Relaxed structures from a DFT study of the reaction O-Sn(NMe2)3* + H2O → O-Sn(NMe2)2(OH)* + HNMe2 (co-reactant's ligand exchange; following O-H* + Sn(NMe2)4 → O-Sn(NMe2)3* + HNMe2; the grafted Sn is bonded to two O of the surface) on amorphous InGaZnO4 with 6.9 OH per nm²

They can include metastable forms and reference structures, such as a clean host or a free molecule. Learned potentials proposed many of the starting structures, and made any amorphous part.

A slab (C4Ga12H26In12N2O56SnZn12), relaxed in r2SCAN+rVV10 with the first 49 atoms held:
125
Lattice="10.829 0 0 0.3179 10.7511 0 0 0 30" pbc="T T F"
H 6.159 1.301 6.038
H 9.985 6.903 6
O 6.706 1.677 6.732
H 1.832 8.44 6.737
O 10.09 6.826 6.95
O 8.868 9.608 7.05
H 6.772 5.285 7.134
O 2.513 8.651 7.381
H 3.297 10.146 7.561
Zn 3.717 7.121 7.902
Zn 6.086 3.032 8.03
O 6.423 4.947 7.963
O 2.601 5.678 8.016
In 7.698 0.346 8.124
Zn 0.766 6.134 8.088
Ga 9.493 8.29 8.071
O 3.888 10.652 8.162
O 5.386 7.717 8.442
O 4.489 2.702 9.114
O 0.259 7.92 9.051
O 1.716 3.176 9.243
Zn 1.709 9.127 9.236
Ga 4.83 9.322 9.173
O 7.258 2.042 9.269
In 2.622 1.39 9.402
H 9.552 5.044 9.396
O 10.501 5.272 9.447
O 8.415 7.617 9.45
O 6.345 10.305 9.376
In 3.377 4.463 9.578
In 6.727 6.307 9.645
O 9.246 10.39 9.787
O 0.994 0.127 9.881
O 3.435 8.628 10.243
In 5.629 1.426 10.6
O 8.09 4.944 10.619
O 4.987 5.459 10.582
Ga 10.218 0.599 10.681
O 9.913 2.411 10.734
Zn 8.079 2.971 10.749
In 10.23 7.105 10.838
In 7.68 9.351 10.783
In 0.573 3.853 10.89
O 3.678 0.929 11.12
O 2.184 5.177 11.183
Zn 4.381 7.154 11.381
O 6.286 7.765 11.385
O 6.467 2.804 11.964
Zn 2.419 8.978 11.968
O 0.555 8.503 11.89
O 6.561 0.065 11.965
O 1.527 2.363 12.148
O 10.386 5.549 12.198
Zn 5.718 4.562 12.255
O 9.979 0.347 12.535
Ga 8.683 4.973 12.455
O 8.749 8.328 12.465
Ga 2.88 1.215 12.886
O 3.28 7.338 12.888
Ga 7.1 7.558 13.067
Ga 10.265 9.341 13.087
O 7.206 5.737 13.249
O 8.924 3.351 13.314
In 2.438 5.391 13.27
O 2.968 10.141 13.326
In 10.743 2.201 13.478
In 6.469 1.204 13.613
O 4.355 4.585 13.619
O 4.405 1.689 13.91
Zn 4.053 8.675 14.126
O 5.944 8.46 14.154
O 0.995 4.205 14.416
O 1.57 1.337 14.523
Ga 4.775 3.287 14.841
O 10.723 9.421 14.869
O 6.585 2.771 15.046
O 7.779 10.654 14.969
Ga 8.364 3.253 15.114
H 5.308 5.865 15.153
Zn 1.79 10.246 15.225
O 2.342 6.251 15.33
O 9.725 2.013 15.465
H 2.526 7.184 15.602
Ga 6.88 9.188 15.581
Zn 9.232 0.196 15.73
O 8.025 7.721 15.7
Ga 0.807 5.396 15.842
O 3.006 8.784 15.778
O 8.711 4.8 15.969
O 5.685 5.497 15.964
In 1.458 2.494 16.2
Zn 9.913 8.176 16.232
O 3.561 3.232 16.276
Ga 7.387 6.076 16.279
H 3.608 8.998 16.507
H 3.631 4.063 16.766
O 10.555 6.509 16.826
O 5.701 9.414 16.941
O 1.351 0.564 17.029
O 0.706 4.103 17.201
O 9.735 9.833 17.322
H 5.714 10.312 17.285
H 0.714 0.314 17.707
H 9.432 2.449 17.696
Sn 9.686 4.888 17.966
H 9.068 9.908 18.009
N 7.744 5.953 18.207
O 8.941 3.051 18.269
H 6.662 4.136 18.313
H 8.623 7.841 18.527
C 6.761 5.067 18.869
H 5.787 5.564 18.921
H 6.902 7.754 18.946
C 7.851 7.207 18.965
H 10.839 7.4 19.36
H 1.437 6.368 19.51
N 10.383 5.395 19.829
H 7.095 4.829 19.883
C 0.426 6.554 19.909
H 8.136 6.995 19.999
H 1.131 3.998 20.222
H 10.307 3.399 20.481
C 10.95 4.275 20.566
H 0.539 6.852 20.959
H 0.2 4.542 21.628
